First-principles data

baddeleyite-type HfO2, titanium-on-hafnium substitution (Ti_Hf), most stable geometry for each charge state by HSEsol (remark: not checked against measurements) → relaxation volume (charge -1, Fermi level at the valence band top) -0.1 Å³, relaxation volume (charge -1, Fermi level at the conduction band bottom) -1.9 Å³
WC-type TaN, boron in an interstitial position (B_i), most stable configuration on the diffusion path by GGA-PBEsol (remark: a rival form or path lies close; not checked against measurements) → relaxation volume 10.3 Å³
wurtzite AlN [P63mc], C on N's site next to Si on Al's site, in its lowest form at each charge by HSE (remark: the pair may not be bound; not checked against measurements) → relaxation volume (charge +2, Fermi level at the valence band top) 2.2 Å³, relaxation volume (charge +2, Fermi level at the conduction band bottom) 16.2 Å³, slope of the formation energy with tensile biaxial strain in the (001) plane (charge +2, Fermi level at the valence band top) 124 meV/%, slope of the formation energy with tensile strain under uniaxial stress along [100] (charge +2, Fermi level at the valence band top, minimum over orientations) 21 meV/%, slope of the formation energy with tensile strain under uniaxial stress along [100] (charge +2, Fermi level at the valence band top, maximum over orientations) 90 meV/%
zinc-blende GaAs [F-43m], arsenic monovacancy (V_As), most stable geometry for each charge state by HSE → relaxation volume (charge -1, Fermi level at the valence band top) -25.7 Å³, relaxation volume (charge -1, Fermi level at the conduction band bottom) -44.5 Å³, slope of the formation energy with tensile biaxial strain in the (001) plane (charge -1, Fermi level at the valence band top, minimum over orientations) 44 meV/%, slope of the formation energy with tensile biaxial strain in the (001) plane (charge -1, Fermi level at the valence band top, maximum over orientations) 311 meV/%, slope of the formation energy with tensile strain under uniaxial stress along [110] (charge -1, Fermi level at the valence band top, minimum over orientations) 22 meV/%, slope of the formation energy with tensile strain under uniaxial stress along [110] (charge -1, Fermi level at the valence band top, maximum over orientations) 152 meV/%
alpha-quartz SiO2 [P3221], iridium in an interstitial position (Ir_i), most stable geometry for each charge state by DD-r2SCAN (remark: not checked against measurements) → relaxation volume (charge +1, Fermi level at the valence band top) 22.6 Å³, relaxation volume (charge +1, Fermi level at the conduction band bottom) 43.3 Å³
zinc-blende GaP, lithium in an interstitial position (Li_i), most stable configuration on the diffusion path by HSE (remark: not checked against measurements) → relaxation volume (charge +1, Fermi level at the valence band top) 8.4 Å³, relaxation volume (charge +1, Fermi level at the conduction band bottom) 5.2 Å³
beta-Si3N4, scandium-on-silicon substitution (Sc_Si), most stable geometry for each charge state by DD-r2SCAN (remark: not checked against measurements) → relaxation volume (charge 0) 12.2 Å³
diamond cubic Si [Fd-3m], pair made of fluorine in an interstitial position and boron on a lattice site (F_i–B_Si), most stable geometry for each charge state by HSE → relaxation volume (charge 0) -5.0 Å³, slope of the formation energy with tensile biaxial strain in the (001) plane (charge 0, minimum over orientations) 29 meV/%, slope of the formation energy with tensile biaxial strain in the (001) plane (charge 0, maximum over orientations) 44 meV/%, slope of the formation energy with tensile strain under uniaxial stress along [110] (charge 0, minimum over orientations) -32 meV/%, slope of the formation energy with tensile strain under uniaxial stress along [110] (charge 0, maximum over orientations) 67 meV/%
TaAl3 [I4/mmm], native aluminum interstitial (Al_i), D0_22 structure by r²SCAN (remark: a host atom left its site as it relaxed) → relaxation volume (256-site supercell) 19.0 Å³, distance from the defect atom to the nearest Al atom 2.30 Å
rutile GeO2 [P42/mnm], silicon-on-germanium substitution (Si_Ge), most stable geometry for each charge state by DD-r2SCAN (remark: not checked against measurements) → relaxation volume (charge 0) -4.4 Å³, slope of the formation energy with tensile biaxial strain in the (001) plane (charge 0) 73 meV/%, slope of the formation energy with tensile strain under uniaxial stress along [100] (charge 0) 19 meV/%
body-centered cubic Mo, hafnium on a lattice site (Hf_Mo) by r²SCAN (remark: the same calculation in PBEsol missed its lab check) → relaxation volume 4.1 Å³, slope of the formation energy with tensile biaxial strain in the (110) plane -78 meV/%, slope of the formation energy with tensile strain under uniaxial stress along [100] -36 meV/%
sapphire (Al2O3), nickel in an interstitial position (Ni_i), most stable geometry for each charge state by r²SCAN (remark: not checked against measurements) → relaxation volume (charge +1, Fermi level at the valence band top) 10.7 Å³, relaxation volume (charge +1, Fermi level at the conduction band bottom) 18.7 Å³
ZrSi2 [Cmcm], off-center substitutional P at the Zr site by r²SCAN → relaxation volume (216-site supercell) 4.0 Å³, distance from the defect atom to the nearest Si atom 2.36 Å, displacement of the P defect atom from the center of its site 0.85 Å, Bader charge of the P defect atom -1.20 e
HfZrO4 [Pc], Ag on Hf's site, an ordered alloy, in its lowest form at each charge by DD-r2SCAN (remark: not checked against measurements) → relaxation volume (charge -1, Fermi level at the valence band top) 1.1 Å³, relaxation volume (charge -1, Fermi level at the conduction band bottom) -1.1 Å³, slope of the formation energy with tensile biaxial strain in the (001) plane (charge -1, Fermi level at the valence band top) 54 meV/%, slope of the formation energy with tensile strain under uniaxial stress along [100] (charge -1, Fermi level at the valence band top) 8 meV/%
ZnGaInO4 [P2/m], silver-on-gallium substitution (Ag_Ga), chemically ordered cations, lowest-energy relaxed structure in each charge state by r²SCAN (remark: not checked against measurements) → relaxation volume (charge -1, Fermi level at the valence band top) 8.5 Å³, relaxation volume (charge -1, Fermi level at the conduction band bottom) 5.3 Å³
B2 AlRu [Pm-3m], gold-on-aluminum substitution (Au_Al) by r²SCAN (remark: not checked against measurements) → relaxation volume 5.0 Å³, slope of the formation energy with tensile biaxial strain in the (001) plane -75 meV/%, slope of the formation energy with tensile strain under uniaxial stress along [100] -26 meV/%